Simulation summary

AgPt<sub>3</sub>La<sub>2</sub>Ge<sub>4</sub> in C222, #21, Zn<sub>Ge</sub> (site 3 of 3), 1 in 12 by optB88-vdW -> average DOS within approximately ±0.4 eV of the Fermi level 0.472 states/eV per atom
Pt<sub>2</sub>SnTaSe<sub>8</sub> in Pm, #6, neutral V<sub>Se</sub> (site 5 of 8), 24-atom cell by HSE03 -> average DOS within approximately ±0.4 eV of the Fermi level 0.201 states/eV per atom
L10 CuAu, Pb<sub>Au</sub>, 1 in 16 by r2SCAN -> average DOS within approximately ±0.4 eV of the Fermi level 0.271 states/eV per atom
MoW<sub>2</sub>NbS<sub>8</sub> in Pmm2, #25, neutral S<sub>W</sub> (site 1 of 2), 24-atom cell by rev-vdW-DF2 -> average DOS within approximately ±0.4 eV of the Fermi level 0.412 states/eV per atom
AlPt<sub>2</sub>Mg in I4/mmm, #139, neutral V<sub>Pt</sub>, 32-atom cell by PBEsol -> average DOS within approximately ±0.4 eV of the Fermi level 0.300 states/eV per atom
NbZr<sub>6</sub>C<sub>7</sub> in R-3m, #166 by SG4 -> average DOS within approximately ±0.4 eV of the Fermi level 0.219 states/eV per atom
MoP2 in Cmc21, Li substituting for Mo, 1 in 12 by r2SCAN -> average DOS within approximately ±0.4 eV of the Fermi level 0.197 states/eV per atom
Ti<sub>4</sub>CN<sub>3</sub> in Cmmm, #65 by r2SCAN -> average DOS within approximately ±0.4 eV of the Fermi level 0.360 states/eV per atom
Hf3IrAu2Al3 in P31m, neutral Au vacancy, 27-atom cell by PBEsol -> average DOS within approximately ±0.4 eV of the Fermi level 0.573 states/eV per atom
Cu<sub>6</sub>TiGeSe<sub>8</sub> in I-4m2, #119, neutral Cu<sub>Se</sub> (next to 3 Cu and 1 Ge), 32-atom cell by HSE06 -> average DOS within approximately ±0.4 eV of the Fermi level 0.407 states/eV per atom
L12 Pd<sub>3</sub>Fe, Ni<sub>Fe</sub>, 25% Ni by HSE06 -> average DOS within approximately ±0.4 eV of the Fermi level 0.493 states/eV per atom, spin polarisation near the Fermi level -53.30 %, net spin magnetic moment per cell 15.75 μ_B, largest on-site spin moment 3.827 μ_B
Zr10Si7 in P-31m, Ga substituting for Si (6-fold site), 1 in 21 by r2SCAN -> average DOS within approximately ±0.4 eV of the Fermi level 0.592 states/eV per atom
Nb<sub>2</sub>MnS<sub>6</sub>, neutral V<sub>S</sub> (site 2 of 3) in a sheet, 27-atom cell by PBEsol (remark: not the ground state) -> average DOS within approximately ±0.4 eV of the Fermi level 0.308 states/eV per atom, spin polarisation near the Fermi level -22.70 %, net spin magnetic moment per cell 9.07 μ_B, largest on-site spin moment 3.150 μ_B
1T-VS2 in P-3m1, Mo substituting for V, 1 in 9 by LDA -> average DOS within approximately ±0.4 eV of the Fermi level 0.552 states/eV per atom, net spin magnetic moment per cell 0.000 μ_B, largest on-site spin moment 0.000 μ_B
WNbS<sub>4</sub> in R3m, #160, Se<sub>S</sub> (site 3 of 8), 1 in 24 by rVV10 (remark: doubtful: it relaxed to a cell whose proportions differ from the given one's by over 8%) -> average DOS within approximately ±0.4 eV of the Fermi level 0.377 states/eV per atom
Co<sub>6</sub>NbTi<sub>5</sub> in C2/m, #12, Ir<sub>Co</sub> (next to 5 Co, 2 Nb and 6 Ti), 1 in 12 by HSE06 (remark: doubtful: the cell isn't fully relaxed) -> average DOS within approximately ±0.4 eV of the Fermi level 0.458 states/eV per atom
W<sub>4</sub>BaO<sub>12</sub> in Im-3m, #229, Ti<sub>W</sub>, 1 in 8 by r2SCAN+SOC -> average DOS within approximately ±0.4 eV of the Fermi level 0.118 states/eV per atom
NiRh<sub>4</sub>Si<sub>2</sub> in R-3m, #166, As<sub>Si</sub>, 1 in 8 by LDA -> average DOS within approximately ±0.4 eV of the Fermi level 0.816 states/eV per atom
Y2AgNi3Ge4 in C222 by vdW-DF-C09 -> average DOS within approximately ±0.4 eV of the Fermi level 0.480 states/eV per atom
Ni<sub>16</sub>RhIr<sub>3</sub>W<sub>4</sub> in P-43m, #215 by SG4 -> average DOS within approximately ±0.4 eV of the Fermi level 1.056 states/eV per atom
Nb<sub>3</sub>Ti in P4/mmm, #123 by r2SCAN -> average DOS within approximately ±0.4 eV of the Fermi level 1.505 states/eV per atom
Zr5Pb3Te in P63/mcm, Ti substituting for Zr (8-fold site), 1 in 20 by r2SCAN -> average DOS within approximately ±0.4 eV of the Fermi level 0.482 states/eV per atom
ZrY<sub>6</sub>O<sub>12</sub> in R-3, #148, neutral O<sub>i</sub>, 38-atom cell by r2SCAN -> average DOS within approximately ±0.4 eV of the Fermi level 0.672 states/eV per atom
Ga<sub>4</sub>CoBa in Pmma, #51 by LDA -> average DOS within approximately ±0.4 eV of the Fermi level 0.485 states/eV per atom